Calculated properties

Crystal	Case	Method	Remark	Bond length Ta-H [Å]	Shortest bond length Ta-Ta [Å]	Longest bond length Ta-Ta [Å]	Shortest bond length Ta-C (to the adsorbate) [Å]	Longest bond length Ta-C (to the adsorbate) [Å]
adsorbate-free Ta(110)	surface Ta atom (bonded to H and 10 Ta, and to 2 C of the adsorbate; 0.1 Å above the adsorbate-free surface's top heavy atom; one of 2 alike) beside reacted GaEt3 (split into C2H5Ga (on Ta), C2H5 (on Ta), C2H4 (on Ta) and H (on Ta)), at a coverage of 0.81/nm²	r2SCAN+rVV10	other products may be lower	2.13	2.82	3.30	2.34	2.41